Calculated properties

tetragonal (P42/nmc) HfO2 with Ce on 6.25% of the cation sites, clamped to the polar phase's (111) plane at -1% biaxial strain, in its own lowest orientation, one quasi-random Hf30Ce2O64 cell | r²SCAN+rVV10 (remark: not checked against measurements; the tetragonal cell is distorted, and is tetragonal only on average) | shortest lattice parameter of the pseudocubic cell: 5.148 Å | intermediate edge length of the pseudocubic cell: 5.154 Å | longest edge of the pseudocubic cell: 5.253 Å
nonpolar orthorhombic Pbcn HfO2 co-doped with 6.25% Sc on the cation sublattice and 3.12% F on the anion sublattice, fully relaxed Hf30Sc2O62F2 supercell, one special quasi-random structure | r2SCAN (remark: not checked against measurements) | shortest lattice parameter of the pseudocubic cell: 4.904 Å | intermediate edge length of the pseudocubic cell: 5.226 Å | longest edge of the pseudocubic cell: 5.739 Å
antipolar orthorhombic (Pbca) ZrO2 doped with 9.38 cat.% Sr, charge-compensated by oxygen vacancies on 4.69% of the O sites, fully relaxed Zr29Sr3O61 supercell, one special quasi-random structure | LDA (remark: not checked against measurements) | shortest lattice parameter of the pseudocubic cell: 5.021 Å | intermediate edge length of the pseudocubic cell: 5.119 Å | longest edge of the pseudocubic cell: 5.241 Å
antipolar orthorhombic (Pbca) HfO2 with Sr on 3.12% of the cation sites and compensating vacancies on 1.56% of the O sites, clamped to the polar phase's (111) plane at +1% biaxial strain, in its own lowest orientation, one quasi-random Hf31SrO63 cell | LDA (remark: not checked against measurements) | shortest lattice parameter of the pseudocubic cell: 4.991 Å | intermediate edge length of the pseudocubic cell: 5.044 Å | longest edge of the pseudocubic cell: 5.214 Å
ZrO2 with the monoclinic P21/c structure and dual cation substitution by Ba (3.12%) and Nb (6.25%), fully relaxed Zr29Nb2BaO64 supercell, one special quasi-random structure | LDA (remark: not checked against measurements) | shortest lattice parameter of the pseudocubic cell: 5.094 Å | intermediate edge length of the pseudocubic cell: 5.196 Å | longest edge of the pseudocubic cell: 5.232 Å
P21/c HfO2 with 3.12% of the cations replaced by Ba, charge-balanced by O vacancies at 1.56% site concentration, ε_xx = ε_yy = +2% referred to the polar phase's (111) plane, this phase's own lowest-energy orientation, one SQS realization, Hf31BaO63 | PBEsol (remark: not checked against measurements) | shortest lattice parameter of the pseudocubic cell: 4.942 Å | intermediate edge length of the pseudocubic cell: 5.118 Å | longest edge of the pseudocubic cell: 5.311 Å
ZrO2:Ga,F (P21/c monoclinic) with 3.12% cation-site Ga and 1.56% anion-site F, fully relaxed Zr31GaO63F supercell, one special quasi-random structure | HSE06 (remark: not checked against measurements) | shortest lattice parameter of the pseudocubic cell: 5.148 Å | intermediate edge length of the pseudocubic cell: 5.183 Å | longest edge of the pseudocubic cell: 5.332 Å
polar Pca2₁ phase of HfO2 with 6.25 cat.% Si, ε_xx = ε_yy = +1% referred to the polar phase's (111) plane, this phase's own lowest-energy orientation, one SQS realization, Hf30Si2O64 | r²SCAN+rVV10 (remark: not checked against measurements) | shortest lattice parameter of the pseudocubic cell: 5.000 Å | intermediate edge length of the pseudocubic cell: 5.022 Å | longest edge of the pseudocubic cell: 5.304 Å
Pbca Hf0.5Zr0.5O2 doped with 3.12% Ca on the cation sublattice, with 1.56% charge-compensating plus 1.56% uncompensated vacancies on the O sublattice, fully relaxed Zr16Hf15CaO62 supercell, one special quasi-random structure | r²SCAN+rVV10 (remark: not checked against measurements) | shortest lattice parameter of the pseudocubic cell: 5.019 Å | intermediate edge length of the pseudocubic cell: 5.088 Å | longest edge of the pseudocubic cell: 5.244 Å
non-polar orthorhombic (Pbcn) HfO2 with Ti on 12.5% of the cation sites, stress-free, one quasi-random Hf28Ti4O64 cell | LDA (remark: not checked against measurements) | shortest lattice parameter of the pseudocubic cell: 4.844 Å | intermediate edge length of the pseudocubic cell: 5.103 Å | longest edge of the pseudocubic cell: 5.605 Å
P21/c-phase HfO2 with 6.25% of cation sites Y, 3.12% of cation sites Si and 1.56% of O sites vacant to compensate charge, fully relaxed Hf29Y2SiO63 supercell, one special quasi-random structure | LDA (remark: not checked against measurements) | shortest lattice parameter of the pseudocubic cell: 5.069 Å | intermediate edge length of the pseudocubic cell: 5.139 Å | longest edge of the pseudocubic cell: 5.248 Å
Y/Ta co-doped tetragonal ZrO2 (P42/nmc) with 3.12% Y and 3.12% Ta on the cation sites, fully relaxed Zr30YTaO64 supercell, one special quasi-random structure | LDA (remark: not checked against measurements) | shortest lattice parameter of the pseudocubic cell: 5.034 Å | intermediate edge length of the pseudocubic cell: 5.040 Å | longest edge of the pseudocubic cell: 5.113 Å
P21/c-phase ZrO2 with 6.25% of cation sites Y, 3.12% of cation sites Ge and 1.56% of O sites vacant to compensate charge, fully relaxed Zr29Y2GeO63 supercell, one special quasi-random structure | PBEsol (remark: not checked against measurements) | shortest lattice parameter of the pseudocubic cell: 5.158 Å | intermediate edge length of the pseudocubic cell: 5.213 Å | longest edge of the pseudocubic cell: 5.314 Å
tetragonal (P42/nmc) HfO2 with Gd on 6.25% of the cation sites and compensating vacancies on 1.56% of the O sites, clamped to the polar phase's (111) plane at -2% biaxial strain, in its own lowest orientation, one quasi-random Hf30Gd2O63 cell | r2SCAN (remark: not checked against measurements; the tetragonal cell is distorted, and is tetragonal only on average) | shortest lattice parameter of the pseudocubic cell: 5.091 Å | intermediate edge length of the pseudocubic cell: 5.121 Å | longest edge of the pseudocubic cell: 5.242 Å
polar orthorhombic (Pca21) Hf0.5Zr0.5O2 with Gd on 6.25% of the cation sites and compensating vacancies on 1.56% of the O sites, clamped to the polar phase's (111) plane at -1% biaxial strain, in its own lowest orientation, one quasi-random Hf15Zr15Gd2O63 cell | r2SCAN (remark: not checked against measurements) | shortest lattice parameter of the pseudocubic cell: 5.056 Å | intermediate edge length of the pseudocubic cell: 5.102 Å | longest edge of the pseudocubic cell: 5.255 Å
monoclinic (P21/c) Hf0.5Zr0.5O2 with Nb on 12.5% of the cation sites and compensating vacancies on 3.12% of the cation sites, stress-free, one quasi-random Zr14Hf13Nb4O64 cell | LDA (remark: not checked against measurements) | shortest lattice parameter of the pseudocubic cell: 5.048 Å | intermediate edge length of the pseudocubic cell: 5.148 Å | longest edge of the pseudocubic cell: 5.207 Å